Simulation summary

Crystal	Space group	Case	Functional	Mean radial displacement of the defect's first coordination shell (positive outward) [Å]	Maximum host-atom displacement [Å]
Ba3HfSn2O9	P4/mmm	neutral missing O atom (site 4 of 4), 30-atom cell	DFT-r2SCAN	-0.075	0.075